{"compound": "YPb2SbO6", "space_group": "C2/m, no. 12", "system": "+3% shear strain between [001] and [010]", "method": "r2SCAN+SOC", "calculated lowest direct bandgap [eV]": 2.560}